First-principles data

Task: estimate the DD-PBE0 on HSE06 geometries result for Zn on Si's site in diamond cubic Si in Fd-3m (charge 0, spin 1, about C3v symmetry, nucleus: Si with 4 Si at 2.34 to 2.36 Å, 3.81 Å from the atom with the most spin, mean of 3 alike) (remark: the ground state is unsure; sensitive to the k-mesh; the isotropic part lacks core polarization).
Answer: ²⁹Si isotropic hyperfine coupling constant -1.71 MHz and anisotropic HF interaction constant b for ²⁹Si (defined by A∥ = a + 2b) -1.23 MHz